Computed values

HISS predicts that a (0001) surface slab of CuAg$_{4}$ (approximately 11 Å thick, {111} in cubic notation, with lithium replacing the outermost silver) has an electronic density of states near the Fermi level (within about 0.2 eV) of 0.311 states/eV per atom. LDA+SOC gives RhTeBr in P3m1 a C$_{13}$ of 23.56 GPa, a C$_{33}$ of 26.82 GPa, a C$_{44}$ of 13.13 GPa and a ν$_{H}$ of 0.288.